2D heterostructure ZrSe2/MoS2
functional: HSE06 with r²SCAN's spin-orbit shift
calculated lower sheet's gap: 2.07 eV
calculated upper sheet's gap: 1.08 eV

BiTeI on BiClTe
functional: HSE06 with r²SCAN's spin-orbit shift
calculated lower sheet's gap: 1.54 eV
calculated upper sheet's gap: 1.17 eV

CaFI on BiITe
functional: HSE06 with r²SCAN's spin-orbit shift
calculated lower sheet's gap: 1.17 eV
calculated upper sheet's gap: 5.25 eV

2D heterostructure YOBr/MoxW1−xS2 (x = 0.5)
functional: HSE06 with r²SCAN's spin-orbit shift
calculated lower sheet's gap: 2.05 eV
calculated upper sheet's gap: 5.89 eV